When a Mg2 S3 Sn1(10-10) slab (space group #164) (6.6 Å thin film) is calculated with r2SCAN, the electron affinity (EA) is 3.39 eV.

When an isolated sheet of ordered WS$_{1.5}$Se$_{0.5}$ (space group #8) (N = 2 layers) is calculated with PBEsol (remark: doubtful), the electron affinity (EA) is 4.29 eV.

When an ordered NbAs$_{0.5}$P$_{0.5}$(010) slab (space group #44) (3.4 Å thin film) is calculated with PBE+rVV10L, the electron affinity (EA) is 4.83 eV.

When an In1 S2 Se2 Ta1(001) slab (space group #14) (12.7 Å thin film) is calculated with rev-vdW-DF2, the electron affinity (EA) is 5.66 eV.

We ran r2SCAN+D3(BJ) on an isolated sheet of Bi2 O1 S2 (space group #129) (number of layers: 1) and found that its electron affinity (EA) is 3.96 eV.

Experimentally, Pb1 Se1 (Fm-3m) has an electron affinity of 4.2 eV. When an isolated sheet of Pb1 Se1 (space group #63) (number of layers: 1) is calculated with LDA, the electron affinity (EA) is 3.64 eV.

When an Al1 B1 N2(010) slab (space group #26) (5.0 Å thin film) is calculated with HSE06, the electron affinity (EA) is 3.52 eV.

In the lab, SiO2 (amorphous) shows an electron affinity of 0.9 eV (300 K, approximate). We ran HSE06@PBE on an alpha-quartz SiO$_2$(0001) slab (7.3 Å thin film) and found that its electron affinity (EA) is 4.34 eV.